Computed values

adsorbed Co(CH2CCH2)(CO) on Co(0001) | rev-vdW-DF2 | nearest-neighbour distance from adsorbate Co to surface Co 2.31 Å | closest C(ads)–Co(surf) contact 1.87 Å | longest Co–C bond in the adsorbed species 2.33 Å | length of the longest C-C bond within the adsorbed species 1.48 Å | Co–O bond length in the adsorbate 1.97 Å | C–O bond length in the adsorbate 1.26 Å